## TlGeSbO4 (P2_1/m)
r²SCAN+rVV10 results
closest Ge–O contact distance: 1.70 Å
closest Sb–O contact distance: 1.98 Å
closest Tl–O contact distance: 2.57 Å

## Gd3ONS2 (C2/m)
r2SCAN results
closest Gd–N contact distance: 2.17 Å
closest Gd–O contact distance: 2.28 Å
closest Gd–S contact distance: 2.78 Å

## Ag4Te3 (Fd-3m)
r²SCAN+rVV10 results
closest Ag–Te contact distance: 2.68 Å

## Ba3AsP2 (P-62m)
r²SCAN+rVV10 results
shortest P–P bond length: 2.31 Å
shortest As–As bond length: 2.45 Å
closest Ba–P contact distance: 3.18 Å
closest Ba–As contact distance: 3.31 Å

## Cs2PuSe3 (C2/c)
r²SCAN+rVV10 results
closest Pu–Se contact distance: 2.63 Å
closest Cs–Se contact distance: 3.59 Å

## Sr2GaGeAs (P21/m)
r²SCAN+rVV10 results
closest Ga–As contact distance: 2.37 Å
closest Ga–Ge contact distance: 2.52 Å
closest Sr–As contact distance: 2.98 Å

## YZrZn4 (Pmmm)
r2SCAN results
shortest Zn–Zn bond length: 2.42 Å
closest Zr–Zn contact distance: 2.97 Å
closest Y–Zn contact distance: 3.05 Å

## SrCa2Cu2Si2 (R-3m)
r2SCAN results
closest Cu–Si contact distance: 2.49 Å
closest Ca–Si contact distance: 2.91 Å
closest Sr–Cu contact distance: 3.32 Å

## CaTi3O(PO4)3 (P2_1/m)
r²SCAN+U results
closest P–O contact distance: 1.51 Å
closest Ti–O contact distance: 1.88 Å
closest Ca–O contact distance: 2.38 Å

## CrMn3Rh12 (P4/mmm)
r2SCAN results
closest Cr–Rh contact distance: 2.65 Å
shortest Rh–Rh bond length: 2.65 Å
closest Mn–Rh contact distance: 2.68 Å

## Fr2KTlBr6 (Fm-3m)
r²SCAN+rVV10 results
closest Tl–Br contact distance: 2.73 Å
closest K–Br contact distance: 3.06 Å
closest Fr–Br contact distance: 4.10 Å

## BaPaNbO6 (P-31c)
r2SCAN results
closest Nb–O contact distance: 2.00 Å
closest Pa–O contact distance: 2.17 Å
closest Ba–O contact distance: 2.74 Å

## CsLaO2 (R-3m)
r2SCAN results
closest La–O contact distance: 2.47 Å
closest Cs–O contact distance: 3.15 Å

## LaZn3Al (Cmme)
r2SCAN results
shortest Zn–Zn bond length: 2.50 Å
closest Zn–Al contact distance: 2.59 Å
closest La–Zn contact distance: 3.24 Å

## Ba2CaBiO5 (Cmc2_1)
r2SCAN results
closest Bi–O contact distance: 2.08 Å
closest Ca–O contact distance: 2.32 Å
closest Ba–O contact distance: 2.50 Å

## Y2FeSn2 (C2/m)
r2SCAN results
closest Fe–Sn contact distance: 2.59 Å
closest Y–Sn contact distance: 3.11 Å

## Ca2Ru2Ge2C (C2/m)
r2SCAN results
closest Ru–C contact distance: 1.85 Å
closest Ru–Ge contact distance: 2.45 Å
closest Ca–C contact distance: 2.71 Å

## CaY2ZrO6 (R3)
r2SCAN results
closest Zr–O contact distance: 2.08 Å
closest Y–O contact distance: 2.20 Å
closest Ca–O contact distance: 2.29 Å

## Ti5Pd5Cu2 (C2/m)
r2SCAN results
closest Ti–Pd contact distance: 2.60 Å
closest Pd–Cu contact distance: 2.63 Å
closest Ti–Cu contact distance: 2.64 Å

## CsICl3 (I4/mmm)
r²SCAN+rVV10 results
closest I–Cl contact distance: 2.54 Å
closest Cs–Cl contact distance: 4.09 Å

## SrCdTi2O6 (C2/c)
r2SCAN results
closest Ti–O contact distance: 1.79 Å
closest Cd–O contact distance: 2.13 Å
closest Sr–O contact distance: 2.51 Å

## Zr2Ti (Cmcm)
r2SCAN results
closest Zr–Ti contact distance: 2.99 Å

## La5Si3C (P63/mcm)
r2SCAN results
closest La–C contact distance: 2.64 Å
closest La–Si contact distance: 3.21 Å

## CsRbCa2P2 (P4mm)
r²SCAN+rVV10 results
closest Ca–P contact distance: 2.88 Å
closest Cs–P contact distance: 3.51 Å
closest Rb–P contact distance: 3.53 Å